DFT results

an O vacancy near the interface of amorphous HfO2 on amorphous SiO2 (model 2) (1.8 Å into the amorphous HfO2 from interface 1, total charge 0, reaction: among the atoms of the O vacancy + H2, a step that breaks Hf-O, Hf-O, Hf-H, Hf-H, Hf-O and Hf-O and forms Hf-H, Hf-H, Hf-O and Hf-H) was studied in HSE06 (remark: one path at one site in one model; a more direct path may be much lower; not checked against measurements), where its transition-state energy relative to the isolated neutral site and gas-phase H<sub>2</sub> equals -0.38 eV.